| crystal | symmetry | system | method | remark | surface energy [J/m^2] | experimental value |
|---|---|---|---|---|---|---|
| L12 MnZn3(111) slab | - | d_slab = 8.8 Å | PET-OMat-S (machine-learned potential) | not the ground state | 1.1 | - |
| hexagonal TiO2 (titanium dioxide) | P6_222, No. 180 | (10-11)-oriented surface, d_slab = 3.9 Å | PBEsol | - | 0.5 | TiO2 (rutile, P42/mnm): mean surface energy = 2.2 J/m² (surface enthalpy) |
| monoclinic HfTiSi2(010) slab | P2_1/m, No. 11 | d_slab = 9.2 Å | PBE | doubtful: it includes the strain energy of another functional's geometry | 1.9 | - |
| TaMo4 | Fmmm | (010) surface, 9.1 Å film | EAM (force field) | - | 2.1 | - |